DFT results

## rhombohedral ordered Hf₀.₅Ti₀.₅N [R3̄m]
DFT (r2SCAN) results
bulk elastic modulus: 274 GPa